{"formula": "wurtzite InN", "sg": "P63mc", "case": "temperature: 300, grain: 20", "xc": "Boltzmann equation in r2SCAN+rVV10", "mean width of the phonons, as a share of their frequency, at 300 K by the Boltzmann equation in r2SCAN [%]": 0.20, "share of the lattice thermal conductivity that is tunnelling between modes at 300 K by the Boltzmann equation in r2SCAN [%]": 0.00}
{"formula": "Pd2Li2H3", "sg": "No. 65", "xc": "r²SCAN", "density [g/cm³]": 6.27, "energy above competing phases [meV/atom]": 12, "cohesive energy [eV/atom]": 3.01, "states at Fermi level [per eV per atom]": 0.13}
{"formula": "AlZnCuAgSe4", "sg": "No. 82", "xc": "r2SCAN+rVV10, from the optical spectrum", "plasma energy of the free electrons [eV]": 2.24}
{"formula": "Sc2AsTe", "sg": "No. 194", "xc": "r2SCAN+rVV10", "spin polarisation of the current, negative for the minority spin [%]": 0.00, "root-mean-square Fermi velocity [10⁵ m/s]": 4.22, "lowest plasma frequency of any direction [eV]": 1.12, "resistivity times mean free path [10⁻¹⁶ Ω m²]": 19.6, "resistivity times mean free path, along the best axis [10⁻¹⁶ Ω m²]": 13.7, "resistivity times mean free path, along the worst axis [10⁻¹⁶ Ω m²]": 140.2}
{"formula": "Ba8O7", "sg": "P4/mmm", "xc": "r2SCAN+rVV10", "magnetic moment [μB per atom]": 0.00}
{"formula": "AlYSe2S", "sg": "No. 62", "xc": "r2SCAN+rVV10", "density [g/cm³]": 4.83, "energy above competing phases [meV/atom]": 35, "cohesive energy [eV/atom]": 4.96}
{"formula": "AlGaAg2Te4", "sg": "No. 82", "case": "temperature: 600, bands: hse06, carriers: electrons, doping: 19", "xc": "AMSET without the carriers' screening of phonons (r2SCAN's bands fitted to HSE06's, with spin-orbit coupling)", "rate at which polar phonons scatter electrons in the pure crystal at 600 K [per ps]": 33.7, "Seebeck coefficient with 10¹⁹ electrons per cm³ at 600 K by AMSET [μV/K]": -157}
{"formula": "TaSe5", "sg": "Cmcm", "case": "(010) surface", "xc": "r2SCAN+rVV10", "surface energy [J/m²]": 0.15}